Computed values

compound & case & theory & remark & log10 of the net turnover frequency in s⁻¹ at 150 °C, neglecting competing reactions & log10 of the net turnover frequency in s⁻¹ at 250 °C, neglecting competing reactions \\
\hline
clean (110) surface of molybdenum & reaction Mo(CO)6 → Mo(CO)6* (between the inhibitors) at a full inhibitor layer of pyridine (bound by pyridine → C5H4N* + ½ H2; 4.6 per nm²), less one molecule per cell,, 1.54 nm² slab cell, gas phase at 10 Pa & transition-state theory on optB88-vdW//r2SCAN+rVV10 & not checked against measurements; from a constrained structure, not a true saddle; other bonds change too; the top may be a constrained point on the way into the layer; with estimated vibrations & 0.5 & -0.3 \\